First-principles data

RhIr2 (P-3m1) by DFT-r2SCAN => calculated band gap with spin-orbit coupling 0.00 eV
Rb3La2PuSe6 (C2/m) by r²SCAN+rVV10 => electrons per atom (filled shells, Pu 5f) 5.3, band centre from the valence band top (filled shells, Pu 5f) -0.58 eV, electrons per atom (filled shells, Se 4p) 4.8, band centre from the valence band top (filled shells, Se 4p) -2.11 eV
BaCuAmS3 (Cmcm) by DFT-r2SCAN => magnetisation 0.49 T, spin polarisation at Fermi level 100 %
YHfF7 (P2_1) by r²SCAN shifted to the HSE06 gap => onset of direct absorption at 1 per μm 9.54 eV, calculated onset above band gap 0.36 eV, onset of direct absorption at 10 per μm 9.67 eV, direct absorption at 589 nm 0.00 per μm, efficiency of an ideal solar cell 0.5 μm thick by direct absorption 0.0 %
Li4DyY3S8 (R-3m) by DFT-r2SCAN => mean Bader basin volume (Li) 4.0 Å³, mean Bader basin volume (Dy) 15.3 Å³, mean Bader basin volume (Y) 14.1 Å³, mean Bader basin volume (S) 31.7 Å³
Rb5CoO2Se (P4/mmm) by r²SCAN+rVV10 => field gradient Vzz (Co) 3.88 ×10²¹ V/m², field gradient's asymmetry (Co) 0.00, quadrupole coupling size (Co) 39.4 MHz, highest NQR line (Co) 8.44 MHz, field gradient Vzz (O) 0.83 ×10²¹ V/m², field gradient's asymmetry (O) 0.00
Tl3Pu2TiS6 (C2/m) by DFT-r2SCAN => sizes of spin moments (with spin-orbit coupling, Pu) 4.54 μB, sizes of spin moments (with spin-orbit coupling, Ti) 0.80 μB, net spin moment (with spin-orbit coupling) 10.68 μB per formula unit
Co2P (Fm-3m) by DFT-r2SCAN => nearest neighbours (Co–P) 2.21 Å